Simulation summary

DFT-HSE06 gives tetragonal Mo2RuRh3Si2 (space group #107) (under uniaxial strain of -0.8% in the [110] direction) a calculated bandgap energy of 0.00 eV. DFT-HSE06 gives Na2MgZrSe4 (space group P2/m) a calculated bandgap energy of 1.51 eV. DFT-HSE06 gives triclinic RbCdYBr5Cl (space group #1) a calculated bandgap energy of 4.66 eV. DFT-r2SCAN predicts that BaMg3O4 (space group Cmmm) has a calculated bandgap energy of 2.87 eV. DFT-HSE06 gives orthorhombic AuSn2 (space group #58) a calculated bandgap energy of 0.00 eV. In the lab, AuSn2 (Pbca) shows a band gap of 0 eV (a metal, no gap). DFT-HSE06 gives rhombohedral Sc2SbAsO6 (space group #160) ((10-10) in-plane biaxial strain of -1.6%) a calculated bandgap energy of 5.11 eV. DFT-HSE06 predicts that orthorhombic Zr2VAlN2 (space group #44) has a calculated bandgap energy of 0.00 eV. MN15-L predicts that NaAgGa2Te4 (space group I-4) (-2.25% biaxial strain in the (001) plane, other dimensions held) has a calculated bandgap energy of 1.53 eV. CAM-B3LYP gives Ba2AlTaO6 (space group Fm-3m) a calculated bandgap energy of 8.33 eV. TM predicts that orthorhombic Mg4ZnO5 (space group #71) has a calculated bandgap energy of 3.33 eV. DFT-HSE06 gives hexagonal Y3Cu3SiGe2 (space group #189) a calculated bandgap energy of 0.00 eV. DFT-HSE06 predicts that tetragonal Ca2IrCuC (space group #123) has a calculated bandgap energy of 0.00 eV.